Calculated properties

We ran PBEsol on TaAu [P4/nmm, no. 129] and found that its compression modulus is 201 GPa.